First-principles data

AgCu4Sn (space group F-43m) | MACE-MPA-0 (machine-learned potential) | bulk modulus: 90 GPa
ordered Sc0.25In0.5Al0.25N (space group R-3m) | DFT-PBEsol | bulk modulus: 204 GPa
Rh2CuAl (space group P4/mmm) | DFT-PBEsol | bulk modulus: 218 GPa
Ba3SrO3 (space group R3m) | DFT-PBEsol | bulk modulus: 37 GPa
AgPSe (space group Pnma) | PET-MAD-S 1.6 (machine-learned potential) | bulk modulus: 49 GPa
ordered K0.5Rb0.5NaCdTe2 (space group C222) | DFT-PBEsol | bulk modulus: 19 GPa
Pb2TeBr2 (space group R-3m) | optB88-vdW | bulk modulus: 23 GPa
Tl4SbBi3 (space group P-43m) | HSE12s | bulk modulus: 33 GPa
Mg3Hg3S4Te2 (space group P3m1) | MACE-MPA-0 (machine-learned potential) | bulk modulus: 40 GPa
LiMgIrSn (space group F-43m) | HISS | bulk modulus: 118 GPa
ordered AlAs0.75Sb0.25 (space group R3m) | DFT-PBEsol | bulk modulus: 66 GPa
TiCuZnGe (space group Pmmm) | PET-OMAD-S (machine-learned potential) | bulk modulus: 121 GPa
HgZn2Se3 (space group C2) | DFT-PBEsol | bulk modulus: 54 GPa
AgGeP (space group R3m) | BEEF-vdW | bulk modulus: 53 GPa
TiRuPdPt (space group Pmmm) | MACE-MPA-0 (machine-learned potential) | bulk modulus: 217 GPa
Hg5MgS4Te2 (space group P3m1) | DFT-r2SCAN | bulk modulus: 50 GPa
MgGdPtGe2 (space group I-4m2) | DFT-HSE06 | bulk modulus: 105 GPa
K2AuSb (space group Cmcm) | DFT-PBEsol | bulk modulus: 19 GPa
HgScAu2Si2 (space group P-6m2) | PET-OMAD-S (machine-learned potential) | bulk modulus: 102 GPa
Hg2Cd3S4Se (space group R3m) | DFT-PBEsol | bulk modulus: 59 GPa
Ag4Al (space group Immm) | DFT-r2SCAN | bulk modulus: 108 GPa
K2AgLiTeSe (space group I212121) | PET-MAD-S 1.6 (machine-learned potential) | bulk modulus: 25 GPa
Y2Rh2PbSi (space group Imma) | PET-OMat-S (machine-learned potential) | bulk modulus: 81 GPa
Ba2O5I (space group C2) | SevenNet-0 (machine-learned potential) | bulk modulus: 41 GPa
BaSrCdAs2 (space group Cmc21) | DFT-PBEsol | bulk modulus: 42 GPa
NbW6 (space group R-3m) | GFN1-xTB (tight binding) | bulk modulus: 299 GPa
TiWSi2C4 (space group P3m1) | DFT-PBEsol | bulk modulus: 210 GPa
Ca2ScO3 (space group Immm) | DFT-PBEsol | bulk modulus: 138 GPa
Y2ZnGa (space group Amm2) | DFT-PBEsol | bulk modulus: 65 GPa
PtIr2Cu (space group P4/mmm) | DFT-HSE06 | bulk modulus: 274 GPa
Na2LiAu3C6 (space group R32) | HISS | bulk modulus: 41 GPa
Ta2NbC2 (space group C2/c) | DFT-PBEsol | bulk modulus: 258 GPa